## TiSiC2 [R3m], +0.5% uniaxial strain along [0001]
SOGGA results
V/N: 11.6 Å3/atom

## intermetallic Ta3Ru [Immm, No. 71]
PET-OMat-S (machine-learned potential) results
remark: without LO-TO splitting
highest-frequency Γ mode without LO–TO splitting: 209 cm-1

## barium indium telluride (BaIn2Te4) [Cccm, No. 66]
r2SCAN+SOC results
remark: doubtful: it includes the strain energy of another functional's geometry
formation energy: -0.98 eV per atom

## ordered In0.5Ga0.5P0.5Sb0.5 [R3m, No. 160]
r2SCAN+rVV10 results
electronic DOS in a window of about ±0.2 eV centered on the Fermi energy: 0.057 states/eV per atom

## ordered ZnS0.8Se0.2 [R3m, No. 160]
Stillinger-Weber (force field) results
V/N: 20.4 Å3/atom

## Cu3ZnGa2 [P4/mmm], on the lattice of Ir3ZnGa2
HSE06 results
electronic DOS in a window of about ±0.2 eV centered on the Fermi energy: 0.188 states/eV per atom

## intermetallic MgAg3 [Pmmm, No. 47]
LDA results
electronic DOS in a window of about ±0.2 eV centered on the Fermi energy: 0.295 states/eV per atom
average band velocity magnitude at EF: 10.93 10⁵ m/s

## MgAg2SiS4 [I-42m], at 2 GPa
SCAN+rVV10 results
computed direct band gap: 2.106 eV

## Zr8AgAuGa2 [P422]
MACE-MPA-0 (machine-learned potential) results
V/N: 21.1 Å3/atom

## ordered Ca2SiSe3.5S0.5 [Pm, No. 6], (100)-plane biaxial strain: +0.8%
PBEsol0 results
computed direct band gap: 4.005 eV

## Ta2MoPd [Fm-3m]
PBEsol results
remark: without LO-TO splitting
highest-frequency Γ mode without LO–TO splitting: 213 cm-1

## NbNiPt [C2/c]
RPA@r2SCAN results
remark: doubtful: it includes the strain energy of another functional's geometry
formation energy referenced to the Immm phases of NbPt2 and NbNi2: -28.21 meV/atom